AlCoLiNb (F-43m, #216) was studied in evGW0@PBEsol, where its calculated bandgap energy equals 0.5 eV.
BaPbMgF6 (Cmcm) was studied in GAM, where its calculated bandgap energy equals 5.3 eV.